With SG4, we obtain for the Sc2Pd2Ge(100) surface (No. 15) (thickness t = 8.5 Å) a WF of 3.12 eV.